First-principles data

[rev-vdW-DF2] CuSnO2 in P4mm, No. 99, 2D sheet, 2-layer (remark: doubtful): D(E) averaged from about 0.2 eV below to about 0.2 eV above EF = 0.280 states/eV per atom
[GGA-PBEsol] CoV2Se4 in C2/m, No. 12, (010) slab, t_film = 8.3 Å (remark: doubtful: a missing or small moment may come from starting with too little spin, or none): D(E) averaged from about 0.2 eV below to about 0.2 eV above EF = 0.867 states/eV per atom
[PW91] LaRu2P2 in I4/mmm, No. 139, (101) slab, t_film = 11.4 Å: D(E) averaged from about 0.2 eV below to about 0.2 eV above EF = 0.678 states/eV per atom
[GGA-PBEsol] B1 niobium carbide, (110) slab, t_film = 9.4 Å: D(E) averaged from about 0.2 eV below to about 0.2 eV above EF = 0.417 states/eV per atom
[GGA-PBEsol] vanadium aluminum carbide MAX phase in P6_3/mmc, No. 194: D(E) averaged from about 0.2 eV below to about 0.2 eV above EF = 0.551 states/eV per atom
[GGA-PBE] HfZr, (11-20) slab, thickness t ≈ 10 Å (remark: doubtful): D(E) averaged from about 0.2 eV below to about 0.2 eV above EF = 0.890 states/eV per atom
[rSCAN] 3R-tantalum disulfide, 2D sheet, 3-layer: D(E) averaged from about 0.2 eV below to about 0.2 eV above EF = 0.713 states/eV per atom
[optB88-vdW] eta-AuSn4 in Ccce, No. 68: D(E) averaged from about 0.2 eV below to about 0.2 eV above EF = 0.444 states/eV per atom